DFT-PBE run on epsilon-dititanium nitride, (001) in-plane biaxial strain of -1% finished: out-of-plane strain ε⊥ for the (001) orientation = 0.503 %
DFT-PBE run on ZrHfCu2 (Pmma), at 8 GPa finished: lattice parameter along the a axis = 4.065 Å, lattice constant b = 3.139 Å, cell parameter along the c axis = 10.28 Å, D_calc = 10.04 g cm⁻³, mean nearest-neighbour distance = 2.603 Å, shortest Hf nearest-neighbour distance = 2.704 Å
HSE06@PBE run on In₂GaAlN₄ (#6), ε = +2% along [001], all other strain components zero finished: calculated smallest valence-to-conduction band gap at the same k-point = 1.631 eV
rev-vdW-DF2 run on Pb₃Ge₇ (#160) finished: ΔEf = 0.20 eV atom⁻¹
DFT-PBEsol run on Zn2GeSiN4 (P21), +1.5% biaxial strain in the (001) plane (remark: doubtful) finished: harmonic mean of the directional hole effective masses = 0.726 m_0
DFT-PBEsol run on Ba₃Sr₂Bi₃ (#115) finished: calculated bandgap = 0.00 eV
rev-vdW-DF2 run on PdAuSn6Bi2 (P2) (remark: doubtful) finished: electronic density of states near the Fermi level (within about 0.2 eV) = 0.376 states/eV per atom
DFT-PBE run on TiAlCo₆ (#123) finished: electronic density of states near the Fermi level (within about 0.2 eV) = 1.303 states/eV per atom, degree of spin polarisation around EF = -82.52 %, maximum local spin moment = 1.403 μB
DFT-PBEsol run on YScV₂O₆ (#164), FM finished: electronic density of states near the Fermi level (within about 0.2 eV) = 0.321 states/eV per atom, degree of spin polarisation around EF = 49.71 %, maximum local spin moment = 1.427 μB
r²SCAN+D3(BJ) run on Se₅S (#1), -1% axial strain in the [001] direction (remark: doubtful) finished: harmonic mean of the directional hole effective masses = 0.408 m_0
DFT-PBE run on Mg2SnSiO6 (R3) finished: arithmetic mean of the Voigt and Reuss shear moduli = 88.48 GPa, Young's modulus (Voigt–Reuss–Hill average) = 222.9 GPa, elastic tensor component C11 = 330.3 GPa, elastic tensor component C12 = 126.8 GPa, elastic tensor component C13 = 65.12 GPa
revPBE run on HfZr₅Ti₄Si₆ (#38), (001) in-plane biaxial strain of +3% finished: calculated bandgap = 0.00 eV